Computed values

At the HISS level, a substitutional Sb impurity at the Sn site (SbSn) in orthorhombic SnGa2Y5 (Fmmm) (1 out of 4) shows a DOS near E_F (about ±0.4 eV) of 0.627 states/eV per atom.

At the PBEsol level, a neutral Rh vacancy in NbRhPtPd (I-4m2) (32-atom cell) shows a DOS near E_F (about ±0.4 eV) of 0.688 states/eV per atom.

According to PBEsol, a neutral B interstitial in CaPdGa2Ge (I4mm) (25-atom cell) has a DOS near E_F (about ±0.4 eV) of 0.272 states/eV per atom.

According to PBEsol, Ti substituting for V (site 1 of 2) in Ta3NbV2C6 (P4mm) (1 in 8) has a DOS near E_F (about ±0.4 eV) of 0.405 states/eV per atom.

At the r2SCAN+SOC level, a substitutional Sn impurity at the Al site (SnAl) in tetragonal AlZnAg2Te4 (I-4) (1 out of 4) shows a DOS near E_F (about ±0.4 eV) of 0.423 states/eV per atom.

According to PBEsol, tetragonal Al2Cu2PtCoZr2 (P-4m2) has a DOS near E_F (about ±0.4 eV) of 0.590 states/eV per atom.

At the r²SCAN level, a neutral N vacancy defect (VN) (site 2 of 2) in trigonal In4N2PAs (P3m1) (32 atoms per supercell) shows a DOS near E_F (about ±0.4 eV) of 0.144 states/eV per atom.

At the HSE06 level, substitutional Sb (Sb(V)) in bcc V (1 out of 32) shows a DOS near E_F (about ±0.4 eV) of 1.068 states/eV per atom.

At the r²SCAN level, rhombohedral Fe2BiLaO6 (R32) shows a DOS near E_F (about ±0.4 eV) of 0.183 states/eV per atom, a spin polarisation in the vicinity of the Fermi level of -33.78 % and a largest single-site spin moment (m_max) of 4.138 μB.

According to PBEsol, Pd7In3 (C2/m) (remark: doubtful: it relaxed to a cell whose proportions differ from the given one's by over 8%) has a DOS near E_F (about ±0.4 eV) of 0.355 states/eV per atom.

At the optB88-vdW level, Ti substituting for Zr in beta-ZrSi (Cmcm) (1 in 12) shows a DOS near E_F (about ±0.4 eV) of 0.357 states/eV per atom.

According to optB88-vdW, NaCl-type GaP has a DOS near E_F (about ±0.4 eV) of 0.500 states/eV per atom.

At the HSE06 level, tetragonal Sn3RuSr (I4mm) (remark: doubtful: a reported test of magnetic order or of stability may not show what is said of it) shows a DOS near E_F (about ±0.4 eV) of 0.527 states/eV per atom.

At the HSE06 level, cubic InPtZr (F-43m) (remark: doubtful: the average over energy may be far from the value at the Fermi level itself, and can even change the other way) shows a DOS near E_F (about ±0.4 eV) of 1.144 states/eV per atom.

According to LDA, trigonal GaAgSc (P31m) has a DOS near E_F (about ±0.4 eV) of 0.519 states/eV per atom.

At the r²SCAN level, a neutral Y-on-Ga antisite (YGa) (site 3 of 3) in orthorhombic AlGa3Y4 (Pmm2) (32 atoms per supercell) shows a DOS near E_F (about ±0.4 eV) of 0.754 states/eV per atom.

According to HSEsol, a substitutional Te impurity at the As site (TeAs) (3-fold site) in monoclinic PtBa2As2 (C2/m) (1 out of 12) has a DOS near E_F (about ±0.4 eV) of 0.247 states/eV per atom.

At the SCAN+rVV10 level, a neutral Pt vacancy defect (VPt) in orthorhombic AlPd5Pt2 (Pbam) (32 atoms per supercell) shows a DOS near E_F (about ±0.4 eV) of 0.964 states/eV per atom.

At the PBEsol level, tetragonal NiIr2O6 (P42/mnm) shows a DOS near E_F (about ±0.4 eV) of 0.573 states/eV per atom, a spin polarisation in the vicinity of the Fermi level of 17.43 % and a largest single-site spin moment (m_max) of 0.995 μB.

According to HISS, a neutral Cu vacancy defect (VCu) (site 5 of 6) in monoclinic ZnCu8Mg3 (Cm) (36 atoms per supercell) has a DOS near E_F (about ±0.4 eV) of 0.256 states/eV per atom.

According to r²SCAN, tetragonal Mn2NiTe4 (I41/amd) (remark: doubtful) has a DOS near E_F (about ±0.4 eV) of 0.471 states/eV per atom, a spin polarisation in the vicinity of the Fermi level of 68.05 % and a largest single-site spin moment (m_max) of 3.999 μB.

According to TM, neutral N at an interstitial site (N(i)) in tetragonal Al4TaTi (I-4m2) (24 atoms per supercell) has a DOS near E_F (about ±0.4 eV) of 0.511 states/eV per atom.

According to r²SCAN, tetragonal Co3Ta (I4/mmm) has a DOS near E_F (about ±0.4 eV) of 1.058 states/eV per atom.

According to TM, a neutral O vacancy (site 1 of 3) in Sc5CO5 (C2/m) (33-atom cell) has a DOS near E_F (about ±0.4 eV) of 0.250 states/eV per atom.

At the r²SCAN level, CrB-type YSi shows a DOS near E_F (about ±0.4 eV) of 0.492 states/eV per atom.

At the mBEEF level, tetragonal Rh5Mg2B2Ge (P4/mbm) shows a DOS near E_F (about ±0.4 eV) of 0.196 states/eV per atom.

At the PBEsol level, a substitutional Cu impurity at the Al site (CuAl) in gamma′-AlNi3 (Pm-3m) (1 out of 8) shows a DOS near E_F (about ±0.4 eV) of 1.050 states/eV per atom, a spin polarisation in the vicinity of the Fermi level of -27.48 %, a total spin moment m_s of the cell of 6.704 μB and a largest single-site spin moment (m_max) of 0.316 μB.

At the HSE12s level, monoclinic PdTa2Se6 (C2/m) shows a DOS near E_F (about ±0.4 eV) of 0.115 states/eV per atom.

According to HSE06, trigonal Al3CrHf3Ge2 (P31m) has a DOS near E_F (about ±0.4 eV) of 0.255 states/eV per atom.

According to MS-PBEl, Hf substituting for Ca in Ba2SrCa (Cm) (1 in 9) (remark: doubtful: a missing or small moment may come from starting with too little spin, or none) has a DOS near E_F (about ±0.4 eV) of 1.456 states/eV per atom.

According to optB88-vdW, orthorhombic PtY5Te4 (Fmmm) has a DOS near E_F (about ±0.4 eV) of 0.605 states/eV per atom.

According to r²SCAN, a neutral Ge-on-Te antisite (GeTe) (site 1 of 2) in rhombohedral GaY8Ge3Te4 (R-3m) (32 atoms per supercell) has a DOS near E_F (about ±0.4 eV) of 0.417 states/eV per atom.